DFT results

Ca₂Cu (C2/m) by r2SCAN meta-GGA => shortest Cu–Cu bond length 2.47 angstrom, Ca–Cu nearest-neighbor distance 2.98 angstrom
Bi₃InO₇ (C222₁) by r2SCAN meta-GGA => effective mass of electrons 1.50 m_e
C₁₂H₁₁Cl₃N₃Ru (P1̄), 99Ru Mössbauer resonance by r2SCAN+rVV10 => δ(Ru) relative to metallic Ru -0.40 mm/s, Ru quadrupole coupling constant -1.87 mm/s, ruthenium electric field gradient (V_zz) -24.2 ×10²¹ V/m², electric field gradient asymmetry η at the ruthenium nucleus 0.32
CuGeNb (Pnma) by r2SCAN meta-GGA => Ge 4p electron count per atom (filled states) 3.2, normalized first moment of the occupied Ge 4p projected density of states about E_F -4.14 eV